DFT results

DFT (r2SCAN) gives MgNiIn [Fddd] a bulk modulus of 87 GPa.
DFT (r2SCAN) predicts that the Ti2NbMo2 (20-25) surface [R-3m] has a work function of 3.57 eV.
DFT (r2SCAN) predicts that the β-DyAl3 (01-12) surface has a surface energy of 1.30 J/m².
DFT (r2SCAN) predicts that BaPt4As6 [C2/c] has a density of 10.25 g/cm³, an energy above competing phases of -49 meV/atom and a cohesive energy of 4.58 eV/atom.